Simulation summary

With SevenNet-0 (machine-learned potential), we obtain for a tetragonal BaAgBi(100) slab [P4/nmm, tetragonal] (d<sub>slab</sub> = 12.4 Å) a surface formation energy of 0.33 J m⁻². With optB88-vdW, we obtain for an orthorhombic ordered Ta<sub>0.5</sub>Nb<sub>0.5</sub>Au(010) slab [Cmm2, orthorhombic] (d<sub>slab</sub> = 4.2 Å) (remark: doubtful: it includes the strain energy of another functional's geometry) a surface formation energy of 1.91 J m⁻². Calculations on a rhombohedral ordered Ba<sub>0.5</sub>Sr<sub>0.25</sub>Ca<sub>0.25</sub>(11-20) slab [R3m, rhombohedral] (d<sub>slab</sub> = 8.3 Å) with rev-vdW-DF2 (remark: doubtful: it includes the strain energy of another functional's geometry) yield a surface formation energy of 0.41 J m⁻². With PET-OMat-S (machine-learned potential), we obtain for a cubic PdAgZnIn(110) slab [F-43m, cubic] (d<sub>slab</sub> = 6.8 Å) a surface formation energy of 0.68 J m⁻². With SOGGA, we obtain for the (010) surface of InAl2As3 [Cc] (18.5 Å film) (remark: doubtful: it includes the strain energy of another functional's geometry) a surface formation energy of 0.70 J m⁻². With DFT (r2SCAN), we obtain for the (11-20) surface of MgZn2P2 [P-3m1] (3.9 Å film) a surface formation energy of 0.75 J m⁻². With PET-OMAD-S (machine-learned potential), we obtain for a rhombohedral Ta<sub>2</sub>Nb<sub>2</sub>C<sub>3</sub>(11-20) slab [R-3m, rhombohedral] (d<sub>slab</sub> = 7.8 Å) a surface formation energy of 3.38 J m⁻². With DFT (r2SCAN), we obtain for a tetragonal WRh<sub>4</sub>Pt<sub>4</sub>(001) slab [I4/mmm, tetragonal] (d<sub>slab</sub> = 7.8 Å) a surface formation energy of 2.60 J m⁻².